Simulation summary

Calculations on a neutral Ge self-interstitial in GeSb2Te4 in R3m, #160 (28-atom cell, from the pure elements) with r2SCAN+rVV10 (remark: doubtful: it includes the strain energy of another functional's geometry) yield an energy of formation of 1.87 eV.
Calculations on a neutral Be vacancy (site 3 of 3) in Be5Pd in Cm (under -0.5% of biaxial strain in the (110) plane, 36-atom cell, Pd-rich) with PET-OMat-S (machine-learned potential) yield an energy of formation of 1.16 eV.
Calculations on a neutral Zr vacancy in ZrHfCN in R3m, #160 (28-atom cell, from the pure elements) with LDA yield an energy of formation of 6.01 eV.
With PBEsol, we obtain for a neutral S-on-Hf antisite in a sheet of HfS2 (hafnium sulfide) (36-atom cell, Hf-rich) an energy of formation of 6.51 eV.
With LAK, we obtain for a neutral Pt vacancy (next to 4 Ge and 4 Ti) in Ti2Pt2SiGe in P-4m2 (24-atom cell, from the pure elements) (remark: doubtful: it includes the strain energy of another functional's geometry) an energy of formation of 2.77 eV.
Calculations on a neutral P-on-As antisite (site 1 of 3) in ordered InP0.25As0.75 in R3m, #160 (32-atom cell, from the pure elements) with PBE yield an energy of formation of 0.00 eV.
Calculations on a neutral Si vacancy (site 1 of 5) in SnSi5C6 in P3m1, #156 (36-atom cell, from the pure elements) with MACE-MPA-0 (machine-learned potential) yield an energy of formation of 5.61 eV.
With optB88-vdW, we obtain for a neutral Ti vacancy (site 1 of 2) in ordered Zr0.25Ti0.75O2 in C222, #21 (36-atom cell, from the pure elements) (remark: doubtful: it includes the strain energy of another functional's geometry) an energy of formation of 14.29 eV.
With SevenNet-l3i5 (machine-learned potential), we obtain for a neutral Ga vacancy in GaP (gallium phosphide) (32-atom cell, Ga-rich) an energy of formation of 3.02 eV.
With r2SCAN, we obtain for a neutral As-on-Co antisite in skutterudite CoAs3 in Im-3 (32-atom cell, Co-rich) (remark: doubtful: it includes the strain energy of another functional's geometry) an energy of formation of 3.56 eV.
Calculations on a neutral S self-interstitial in SnZnCu2S2Se2 in Fmm2, #42 (32-atom cell, from the pure elements) with PBEsol yield an energy of formation of 1.71 eV.
Calculations on a neutral Cd self-interstitial in defect chalcopyrite In2CdTe4 (35-atom cell, from the pure elements) with PET-OMat-S+D3(BJ) (machine-learned potential) yield an energy of formation of 0.42 eV.